DFT results

V_Ga close to the interface of amorphous HfO2 deposited on amorphous InGaZnO4, a-InGaZnO4 side of interface 1, d = 1.0 Å
functional: TASK
remark: one site in one model; the defect moves or rebonds away from this site; includes a wider rearrangement of the stack; the same calculation in HSE06 missed its lab check
Fermi level above the amorphous InGaZnO4 VBM at which charge states -1 and -3 have equal formation energy: 1.41 eV

O vacancy with added S near the amorphous SiO2/amorphous InGaZnO4 interface, a-InGaZnO4 side of interface 2, d = 0.7 Å
functional: HSE
remark: one site in one model; the glass itself may hold the carrier; this method missed its lab check
Fermi level above the amorphous InGaZnO4 VBM at which charge states +2 and 0 have equal formation energy: 1.89 eV

N_O point defect close to the interface of amorphous Al2O3 on amorphous InGaZnO4, mixed Al/In coordination (2 Al, 2 In), 0.4 Å inside a-Al2O3 from interface 2
functional: TASK
remark: one site in one model; a metastable level in HSE06; the glass itself may hold the carrier; the same calculation in HSE06 missed its lab check
Fermi level above the amorphous InGaZnO4 VBM at which charge states 0 and -1 have equal formation energy: 0.92 eV